Simulation summary

r²SCAN gives an O vacancy with added H near the interface of Al2O3 on Al0.25Ga0.75N(0001) (0.8 Å into the amorphous Al2O3 from interface 1, the Ga face, (0001), of Al0.25Ga0.75N against Al2O3) (remark: one site in one model; a metastable level in HSE06; the passivant doesn't stay bonded at the defect; a nearby site is lower; a lower state of another sort isn't counted; the same calculation in HSE06 missed its lab check) a transition level above valence band of Al0.25Ga0.75N (+3/+2) of 1.40 eV.
HSE predicts that near-interface V_N, SiO2 on the polar faces of Al0.25Ga0.75N (0.7 Å into the Al0.25Ga0.75N from interface 2, the N face, (000-1), of Al0.25Ga0.75N against SiO2, at a site bonded to 1 Al + 2 Ga + 1 Si) (remark: one site in one model; the defect moves or rebonds away from this site; this method missed its lab check) has a transition level above valence band of Al0.25Ga0.75N (+1/0) of 3.68 eV, a transition level below conduction band of Al0.25Ga0.75N (+1/0) of 0.04 eV, a transition level above valence band of amorphous SiO2 (+1/0) of 4.56 eV and a transition level below conduction band of amorphous SiO2 (+1/0) of 2.92 eV.